Calculated properties

Compound	Symmetry	System	Method	Result
ZrCaP2O8	#12	-	DFT (PBEsol)	volume 13.2 Å³/atom
Al2GaIn5N2P6	#8	-	MACE-MPA-0 (machine-learned potential)	volume 21.5 Å³/atom
PbSn3Pd2	#224	-	DFT (PBEsol)	lowest optical phonon at the zone centre (negative if imaginary) 54.86 cm⁻¹
CdSbO2Cl	#12	-	DFT (PBEsol)	volume 16.8 Å³/atom
C13H10N4O5	#5	at 2 GPa	HSE06+D3(BJ)	mean electron mass 2.58 m_e
Cu3V	#59	-	MACE-MPA-0 (machine-learned potential)	shear modulus (Hill average) 51.59 GPa; Young's modulus (Hill average) 136.6 GPa; energy relative to the P4/mmm structure 89.39 meV/atom; Poisson's ratio (Hill average) 0.324; longitudinal speed of sound in a polycrystal 4.986 km/s; transverse speed of sound in a polycrystal 2.546 km/s
Al4V5	#139	-	DFT-LDA	density of states within about 0.2 eV of the Fermi level 0.589 states/eV per atom
Sn2Au3Ni6Pd	#164	-	DFT (PBEsol)	density of states within about 0.4 eV of the Fermi level 0.774 states/eV per atom